* LiMnBi (P4/nmm): r²SCAN+rVV10 heat of formation -0.33 eV atom⁻¹
* Ni2GaAl2 (P-3m1): PBE heat of formation -0.54 eV atom⁻¹
* TbVO4 (I41/amd): r2SCAN heat of formation -3.31 eV atom⁻¹
* SrS2 (I4/mcm): HSE06 heat of formation -1.52 eV atom⁻¹
* ZrAsS (P4/nmm): r2SCAN heat of formation -1.29 eV atom⁻¹
* ZrSnF6 (R-3): r2SCAN heat of formation -3.35 eV atom⁻¹
* Ba2Sr2Tl (I4/mmm): PBEsol heat of formation -0.20 eV atom⁻¹
* Mg3Ga2Si3N8 (P-4): r²SCAN+rVV10 heat of formation -1.19 eV atom⁻¹
* rhombohedral RbGeBr3: r2SCAN heat of formation -1.18 eV atom⁻¹
* K3Pd6B2 (R-3m): r2SCAN heat of formation -0.17 eV atom⁻¹
* SrPd3Be (Pm-3m): r2SCAN heat of formation -0.55 eV atom⁻¹
* PbSc2Br8 (P2): rev-vdW-DF2 heat of formation -1.49 eV atom⁻¹
* Ag3BiI6 (P312): HSE06 heat of formation -0.42 eV atom⁻¹
* Sr5Ag2O8 (I4/mmm): r2SCAN heat of formation -2.12 eV atom⁻¹
* TeI (R-3m): optB86b-vdW heat of formation -0.07 eV atom⁻¹; vs observed: TeI (α, P-1): formation enthalpy -7.91 kJ/mol (298.15 K, e.m.f.)
* HgWO4 (P2/c): r2SCAN heat of formation -1.69 eV atom⁻¹; vs observed: HgWO4 (C2/c): formation enthalpy -937 kJ/mol, or -1.62 eV/atom (298 K)
* orthorhombic SnWO4: r2SCAN heat of formation -2.02 eV atom⁻¹; vs observed: SnWO4 (phase not stated): formation enthalpy -1163 kJ/mol (298 K)
* YZrCu4Si4 (P4/mmm): r2SCAN heat of formation -0.55 eV atom⁻¹
* ordered Ga0.875Al0.125 (Pm): r²SCAN+rVV10 heat of formation 0.02 eV atom⁻¹
* Ba(NO2)I (Pnma): r²SCAN+rVV10 heat of formation -1.39 eV atom⁻¹
* Na2PtH3 (Immm): PBEsol heat of formation -0.34 eV atom⁻¹
* ordered BCl1.5I1.5 (P-6): r²SCAN+rVV10 heat of formation -0.60 eV atom⁻¹
* YH2Br (R-3m): r²SCAN+rVV10 heat of formation -1.26 eV atom⁻¹
* ordered Mg0.75Zn0.25 (I4/mmm): r2SCAN heat of formation 0.00 eV atom⁻¹